| Formula | Case | Theory | Remark | Gibbs energy of the second transition state relative to the separated reactants (2 Ge-O bonds form, Ge-Ge breaks and O-O breaks, 25 °C) [kJ/mol] |
|---|---|---|---|---|
| aqueous oxidation of the Ge-Ge bond of Ge(GeH3)(OH)2-GeH3 (a cluster model of germanium) by peracetic acid with HF | microsolvated by 3 additional waters, 1 M etchant with its components preassociated, oxidation via a stepwise route | ωB97M-V/SMD//B3LYP-D4 | this method missed its lab check; probably too high, as this functional overestimates saddles with a long O-O bond | 95.2 |